Simulation summary

compound & system & theory & remark & result \\
\hline
amorphous SiO2 with 4.1 OH/nm² & reaction O-H* + SiMe2(NMe2)2 → O-SiMe2(NMe2)* + HNMe2 (first ligand exchange), 1.45 nm² supercell & r²SCAN+rVV10 & not checked against measurements; one patch of a glass that a learned potential made & adsorption energy before reaction (negative if bound) -1.30 eV; reaction energy (from the separated reactants to the separated products, at the best site found) -1.47 eV \\
silicon (100) surface in the 2×1 reconstruction with one chlorine atom at each end of every dimer & etch step Cl2(g) → Cl (on a further Si) + Cl (on a further Si), with the surface's Si-Si parted (the first reaction of Cl2 near the C-Si back bond of (*Si)2CCl2; once the site has reacted with 1 Cl2; C in place of the reacting Si atom), cell area 1.18 nm² & r²SCAN+rVV10 & not checked against measurements; includes the strain of a crowded layer & adsorption energy before reaction (negative if bound) -0.22 eV; reaction energy (from the separated reactants to the product) -1.68 eV \\